Calculated properties

* cubic Cs3SbTe4 [I-43m, No. 217]: HSE06 calculated band gap 1.64 eV
* monoclinic Pb2NiPoO6 [C2/m, No. 12]: r2SCAN+U largest atomic moment 1.66 μB, magnetisation 0.00 T, lead of parallel spins over the best other order -41 meV per magnetic atom
* ferroelectric orthorhombic hafnium oxide: HSE06 calculated band gap 6.08 eV [expt.: HfO2 (phase not stated): band gap = 6.0 eV]
* monoclinic CoSbAs [P21/c, No. 14]: PBE density 7.89 g/cm³, energy above competing phases -21 meV/atom, cohesive energy 3.83 eV/atom, states at Fermi level 0.03 per eV per atom